formula & space group & functional & V/N [Å³ per atom] \\
\hline
W$_{2}$Ru & Cmcm & GGA-PBEsol & 15.0 \\
Cd$_{2}$SnSiAs$_{4}$ & Ama2 & PET-OMAD-S (machine-learned potential) & 25.9 \\